Calculated properties

- Ba2MnZn2As2O2 (I4/mmm), +1% biaxial strain parallel to (001), zero out-of-plane strain: PBEsol net magnetization 0.5 μ_B/atom
- KAlSeS (C2): r2SCAN average bond length from S to its 2 closest atoms 2.255 Å, average bond length from Se to its 2 closest atoms 2.383 Å
- ZnHfN2 (I-42d): PBEsol C33 221.3 GPa, C44 68.56 GPa, VRH Poisson's ratio 0.360, isotropic aggregate V_P 5.060 km/s, polycrystalline shear wave velocity 2.368 km/s, elastic Debye temperature θ_D 334.6 K
- BaSrCu2Ga2 (P-3m1): MACE-MPA-0 (machine-learned potential) Hill shear modulus 15.48 GPa, Hill-averaged Young's modulus 40.73 GPa, C11 61.04 GPa, C12 35.26 GPa, C13 26.86 GPa, C33 42.02 GPa
- TiZrC (P3m1): HSE06 electronic density of states near the Fermi level (within about 0.2 eV) 0.407 states/eV per atom, average v_F 4.126 10⁵ m/s
- SnCdS2 (P4/mmm): LDA (VWN) electronic density of states near the Fermi level (within about 0.2 eV) 0.191 states/eV per atom, average v_F 6.946 10⁵ m/s
- LaLu2Ag (P4mm): r2SCAN theoretical band gap 0.0 eV
- ordered Nb0.75Ta0.25Mo (P4/mmm): HSE06 (remark: without LO-TO splitting) highest phonon wavenumber at q = 0 (without LO–TO splitting) 268 cm⁻¹
- CuInAl2Ga2O8 (Imm2): r2SCAN volume per atom 10 Å3/atom
- ZrSnTe (P4/nmm): HSE06 theoretical band gap 0.0 eV
- ZrSn2Se4Te2 (P3m1), +1.5% biaxial strain parallel to (0001): rVV10 lowest zone-centre optic mode frequency (negative when imaginary) 15.36 cm⁻¹
- Li2AgAuTiS4 (I222): PBEsol static relative permittivity 9
- LaY3 (Pm-3m): PET-OMAD-S (machine-learned potential) Hill shear modulus 14.60 GPa, Hill-averaged Young's modulus 38.09 GPa, highest zone-center phonon frequency of the computed cell 115.7 cm⁻¹, mixing energy relative to La and Y in the Fm-3m structure 86.65 meV atom⁻¹, VRH Poisson's ratio 0.305, isotropic aggregate V_P 3.139 km/s
- PtNiAl2 (Fm-3m): optB86b-vdW electronic density of states near the Fermi level (within about 0.2 eV) 0.389 states/eV per atom, average v_F 7.980 10⁵ m/s, intraband plasma frequency ω_p (isotropic average) 7.250 eV, direction-averaged ρλ 8.010 10⁻¹⁶ Ω m²
- ScZr3 (Pmm2), at the lattice parameters of YZr3: PBEsol electrical resistivity at 300 K 63 uOhm cm
- tetragonal palladium monoxide, [001] axis strained by +3%, remaining dimensions unchanged: r2SCAN theoretical band gap 0.0 eV [experiment: unstrained PdO (P42/mmc): band gap 1.0 eV]
- KLi2As (R-3m): PBEsol C13 0.93 GPa, C33 30.92 GPa, C44 6.62 GPa, VRH Poisson's ratio 0.199, isotropic aggregate V_P 4.298 km/s, polycrystalline shear wave velocity 2.635 km/s
- Ir2Cd3 (P-3m1): HSE06 E_form 0.2 eV atom⁻¹
- Ta2PtAl3 (R-3m): PET-MAD-S 1.6 (machine-learned potential) volume per atom 15 Å3/atom
- TiAuAl (F-43m): PBEsol+SOC electron effective mass 0.55 m₀
- Pb4CdSTe4 (R-3m), +3% uniaxial strain along [1-100]: HSE06 avg. transverse strain ε_T -0.922 %
- K2TlCl3 (Immm): SCAN (remark: doubtful: it includes the strain energy of another functional's geometry) E_form -1.9 eV atom⁻¹
- ordered MgSe0.25Te0.75 (I-42m), -0.8% biaxial strain parallel to (001): LDA volume per atom 30 Å3/atom
- Zr3RhGa5 (P-62m): PET-OMat-S (machine-learned potential) C44 90.15 GPa, VRH Poisson's ratio 0.289, isotropic aggregate V_P 5.063 km/s, polycrystalline shear wave velocity 2.760 km/s, elastic Debye temperature θ_D 352.4 K
- Mg5S2SeTe2 (Cm): LDA+U (remark: doubtful) harmonic average of the effective mass of holes over crystal directions 0.660 m₀
- Mo4ZnInC2 (P-6m2): PET-MAD-S 1.6 (machine-learned potential) C44 88.84 GPa, VRH Poisson's ratio 0.293, isotropic aggregate V_P 5.673 km/s, polycrystalline shear wave velocity 3.072 km/s, elastic Debye temperature θ_D 422.8 K
- EuGe2-type barium silicide, [11-20] axis strained by -2.4%, remaining dimensions unchanged: rMS-RPBEl theoretical band gap 0.0 eV [experiment: unstrained BaSi2 (phase not stated): band gap 1.3 eV (indirect, approximate)]
- MoTlOCl4 (C2): r2SCAN+rVV10 shortest O–X distance (X in the first shell) 1.689 Å, distance from O to its farthest first-shell neighbor 1.689 Å
- Ca3AgAl3Sn2 (P-62m): HSE06 (remark: doubtful: it includes the strain energy of another functional's geometry) E_form -0.5 eV atom⁻¹
- Li6S2Se (I4/mmm): LDA E_form -1.5 eV atom⁻¹
- RbAgAu2Se2 (C2/m): PBEsol theoretical direct band gap 1.633 eV
- MgCdZnS3 (R3m), -2% axial strain in the [11-20] direction: r2SCAN (remark: without LO-TO splitting) highest phonon wavenumber at q = 0 (without LO–TO splitting) 369 cm⁻¹